First-principles data

- the reaction Al(acac)Cl2* → Al(acac)Cl* + Cl* on Al/Rh-terminated RhAl(110), acac: acetylacetonate: r²SCAN+rVV10//rev-vdW-DF2 (remark: the same calculation in rev-vdW-DF2 missed its lab check) activation barrier from the adsorbed reactant 0.40 eV, energy of the transition state relative to the gas-phase reactant -1.57 eV
- reaction Ru(OH)* → Ru* + OH* on Ru/Si-terminated CsCl-type RuSi(110): rev-vdW-DF2 (remark: this method missed its lab check; the surface itself rearranges) activation barrier from the adsorbed reactant 0.80 eV
- Mo(NH)Br₄* dissociation to MoBr₄* + NH* on β-Mo₂N(001) (Mo/N termination): rev-vdW-DF2 (remark: this method missed its lab check; further bonds break past the saddle) activation barrier from the adsorbed reactant 1.00 eV
- ring opening of adsorbed cyclo[C(CH₂CH₃)(O)CHCHCHCHCH] to CH₃CH₂C(O)CHCHCHCHCH* on Mo(110): optB88-vdW//rev-vdW-DF2 (remark: the same calculation in rev-vdW-DF2 missed its lab check) activation barrier from the adsorbed reactant 0.50 eV
- the reaction Cu(CH3CH(CH2)CH3)* → Cu(CH3C(CH2)CH3)* + H* on Al-terminated θ-CuAl2(001): r²SCAN+rVV10//rev-vdW-DF2 (remark: the same calculation in rev-vdW-DF2 missed its lab check; the barrier may be too low, as DFT didn't follow the whole path) activation barrier from the adsorbed reactant 0.60 eV
- HN(CH₃)₂* → CH₃NHCH₂* + H* on Al/Co-terminated CoAl(110): RPBE//rev-vdW-DF2 activation barrier from the adsorbed reactant 0.82 eV, energy of the transition state relative to the gas-phase reactant 0.55 eV
- RhCl(CO)₂* → RhCl(CO)* + CO* on NH-precovered Rh(111) (4.0 NH/nm²), simulation cell of 1.01 nm² in the surface plane: r²SCAN+rVV10//rev-vdW-DF2 (remark: the same calculation in rev-vdW-DF2 missed its lab check on clean surfaces' barriers; the barrier may be too high, as the path starts above the reactants' lowest state; the layer rearranges into a higher form than its reference, and a lower one may exist; the saddle is mainly another motion than the bond's breaking; the slab's lower magnetic state isn't used) activation barrier from the adsorbed reactant 0.41 eV, energy of the transition state relative to the gas-phase reactant -3.54 eV, energy of the transition state less that on the clean surface, both relative to the gas 0.28 eV
- the reaction Si3H8* → SiH3SiH2* + SiH3* on Si-terminated PtSi(011) (axes b < a < c): RPBE//rev-vdW-DF2 (remark: the reactant is unbound in this method, so this means little) activation barrier from the adsorbed reactant 0.85 eV
- SiIN(CH₃)₂* → N(CH₃)₂* + SiI* on TiSi₂(021) (C49, Si-term., a < c < b): rev-vdW-DF2 (remark: this method missed its lab check) activation barrier from the adsorbed reactant 0.27 eV
- CO₂* dissociation to CO* + O* on CH/Ir(111) with 3.9 CH species/nm², simulation cell of 1.03 nm² in the surface plane: RPBE//rev-vdW-DF2 activation barrier from the adsorbed reactant 1.32 eV, reverse activation barrier from the separately adsorbed products 1.14 eV, energy of the transition state relative to the gas-phase reactant 1.39 eV, energy of the transition state less that on the clean surface, both relative to the gas 0.30 eV
- reaction Al(CH3)3* → Al(CH3)2* + CH3* on Al/Ni-terminated NiAl(110) precovered with 1.2 acac per nm², 1.64 nm² cell, acac: acetylacetonate: optB88-vdW//rev-vdW-DF2 (remark: the same calculation in rev-vdW-DF2 missed its lab check on clean surfaces' barriers) activation barrier from the adsorbed reactant 0.23 eV, energy of the transition state relative to the gas-phase reactant -0.86 eV
- dissociation of Cl from adsorbed SiClOC(CH₃)(CHC(CH₃)(O)), leaving SiOC(CH₃)(CHC(CH₃)(O))* with Cl* also adsorbed, on the Co/Si-terminated (100) facet of CoSi: rev-vdW-DF2 (remark: this method missed its lab check; a lower path, on which other bonds change too, may exist) activation barrier from the adsorbed reactant 0.60 eV